When SrAl₂S₄ (Cccm) is calculated with r2SCAN, the ΔE(VB1–VB2) is 0.00 eV. We ran r2SCAN+rVV10 on In₂S₃ (Imm2) and found that its ΔE(VB1–VB2) is 0.70 eV. We ran r2SCAN on NaAg₂AsS₄ (I4̄2m) and found that its ΔE(VB1–VB2) is 0.22 eV. When GaAl2P3 (Cc) is calculated with r2SCAN, the ΔE(VB1–VB2) is 0.00 eV. When C₁₂H₁₁NO₃S₂ (P1̄) is calculated with r2SCAN+rVV10, the ΔE(VB1–VB2) is 0.03 eV. When TaMnCoAl (F4̄3m) is calculated with r2SCAN, the ΔE(VB1–VB2) is 0.00 eV. We ran r2SCAN on KAcPtO₃ (C2/m) and found that its ΔE(VB1–VB2) is 0.34 eV. When Cs2KGaP2 (Ibam) is calculated with r2SCAN+rVV10, the ΔE(VB1–VB2) is 0.06 eV.